Simulation summary

At the r²SCAN+rVV10 on rescaled r²SCAN geometries level, He trapped at a vacancy in Mo (space group Im-3m) (remark: not checked against measurements) shows a log10 of the vacancy concentration per host atom required to trap 50% of the He at 100 °C of -49.7, a log10 of the vacancy concentration per host atom required to trap 50% of the He at 400 °C of -27.3 and a log10 of the vacancy concentration per host atom required to trap 50% of the He at 800 °C of -16.9.

At the RPBE on rescaled r²SCAN geometries level, one helium atom captured by a single vacancy in W (space group Im-3m) (remark: not checked against measurements) shows a log10 of the vacancy concentration per host atom required to trap 50% of the He at 100 °C of -63.8, a log10 of the vacancy concentration per host atom required to trap 50% of the He at 400 °C of -35.0 and a log10 of the vacancy concentration per host atom required to trap 50% of the He at 800 °C of -21.7.

According to PBEsol on rescaled r²SCAN geometries, He trapped at a vacancy of Cu in CuAl2 (space group I4/mcm) (remark: not checked against measurements) has a log10 of the vacancy concentration per host atom required to trap 50% of the He at 100 °C of -7.9, a log10 of the vacancy concentration per host atom required to trap 50% of the He at 400 °C of -5.1 and a log10 of the vacancy concentration per host atom required to trap 50% of the He at 800 °C of -3.7.

According to PBEsol on rescaled r²SCAN geometries, the bound He–vacancy pair, with the vacancy on the Si site, in TiSi2 (space group Fddd) (remark: not checked against measurements) has a log10 of the vacancy concentration per host atom required to trap 50% of the He at 100 °C of -35.8, a log10 of the vacancy concentration per host atom required to trap 50% of the He at 400 °C of -20.0 and a log10 of the vacancy concentration per host atom required to trap 50% of the He at 800 °C of -12.6.

According to PBEsol on rescaled RPBE geometries, one helium atom captured by a single vacancy in Ni (space group Fm-3m) (ferromagnetic) (remark: not checked against measurements) has a log10 of the vacancy concentration per host atom required to trap 50% of the He at 100 °C of -36.4, a log10 of the vacancy concentration per host atom required to trap 50% of the He at 400 °C of -20.0 and a log10 of the vacancy concentration per host atom required to trap 50% of the He at 800 °C of -12.4.

At the r²SCAN+rVV10 on rescaled r²SCAN geometries level, the bound He–vacancy pair, with the vacancy on the Al site, in Al3Sc (space group Pm-3m) (remark: not checked against measurements) shows a log10 of the vacancy concentration per host atom required to trap 50% of the He at 100 °C of -24.4, a log10 of the vacancy concentration per host atom required to trap 50% of the He at 400 °C of -14.1 and a log10 of the vacancy concentration per host atom required to trap 50% of the He at 800 °C of -9.3.